Computed values

## tin zinc oxide SnZn3O4 [P3m1]
PET-OMat-S (machine-learned potential) results
volume per atom: 13.9 A^3/atom

## copper tin oxide CuSnO2 [P4mm], -2% uniaxial strain parallel to [100]
r2SCAN+D3(BJ) results
electronic DOS in a window of about ±0.2 eV centered on the Fermi energy: 0.356 states/eV per atom
average electron speed at the Fermi level: 3.909 10⁵ m/s

## HfSSe [C2/m]
optB88-vdW results
remark: doubtful
effective mass of electrons: 0.47 m_e

## titanium zirconium tantalum silicide TiZr2TaSi4 [Pmm2]
PET-OMat-S (machine-learned potential) results
formation energy from the elements: -0.45 eV atom⁻¹

## GaB5P3As3 [P3m1], +0.5% uniaxial strain parallel to [0001]
PBEsol results
theoretical VBM–CBM gap: 0.00 eV

## CdZnF4 [Cmmm]
GW (G0W0 from PBE) results
theoretical minimum direct band gap: 6.146 eV

## chalcopyrite copper aluminum telluride, -1.2% uniaxial strain parallel to [110]
PBE results
lowest optical phonon frequency at Γ (imaginary shown as negative): 57.09 cm^-1

## HfTiO4 (hafnium titanate) [P-4m2]
PBE results
volume per atom: 10.7 A^3/atom

## Hg6S5Se [P3m1]
PBEsol results
volume per atom: 25.9 A^3/atom

## Y2BiO2 [I4/mmm], +0.75% biaxial strain in the (001) plane
PBE results
volume per atom: 20.7 A^3/atom

## lanthanum cerium hydride LaCeH6 [R-3m]
PBEsol results
remark: doubtful
electronic DOS in a window of about ±0.2 eV centered on the Fermi energy: 0.890 states/eV per atom

## cesium scandium chloride CsScCl4 [P4_2/nmc], under biaxial strain of +2% in the (001) plane, other dimensions fixed
PBEsol results
theoretical minimum direct band gap: 4.597 eV

## IrAgCd4Al2 intermetallic [R3m], P = 20 GPa
PBEsol results
electronic DOS in a window of about ±0.2 eV centered on the Fermi energy: 0.248 states/eV per atom

## Sb2S3 (antimony(III) sulfide) [R-3m], under biaxial strain of -1.5% in the (0001) plane, other dimensions fixed
LDA (VWN) results
remark: doubtful: it includes the strain energy of another functional's geometry
energy relative to the unstrained structure: -2.746 meV/atom

## cobalt vanadium ruthenium oxide CoV2RuO6 [R3], biaxially strained by +2% in the (0001) plane
PBEsol results
volume per atom: 9.5 A^3/atom

## Mg5S3Se2 [R3m]
r²SCAN results
D_calc: 2.602 g/cc
average nearest-neighbor distance: 2.476 Å
a-axis lattice constant: 4.083 Å
length of lattice vector c: 49.80 Å
mean Mg-site bond distance (CN = 4): 2.498 Å

## GaAlBN3 [P3m1], at 12 GPa
r²SCAN results
ΔV/V: -4.633 %

## Mg2PdZn [P4/mmm], +0.5% uniaxial strain along [001]
PBEsol results
remark: without LO-TO splitting
highest phonon wavenumber at q = 0 (without LO–TO splitting): 295 cm^-1

## bismuth aluminum oxide BiAlO3 [R3m]
PBE0@PBE results
theoretical VBM–CBM gap: 4.76 eV

## GeSi2N4 [Pm], +0.5% uniaxial strain along [100]
PET-OMAD-S (machine-learned potential) results
volume per atom: 11.1 A^3/atom

## indium gallium aluminum antimonide InGaAl2Sb4 [Cm], -0.5% uniaxial strain parallel to [001]
PBEsol results
largest In–ligand distance in the first coordination shell: 2.810 Å
mean strain normal to the load axis: 0.133 %

## SnSi7 [Cm], +4.5% uniaxial strain along [100]
r²SCAN results
volume per atom: 22.2 A^3/atom

## Ta4OsFe2Ir intermetallic [R-3m], -3.6% uniaxial strain parallel to [0001]
PBEsol results
theoretical VBM–CBM gap: 0.00 eV

## sodium manganese vanadium fluoride NaMnVF6 [P4_2nm], biaxially strained by +1% in the (001) plane
PBEsol results
volume per atom: 13.0 A^3/atom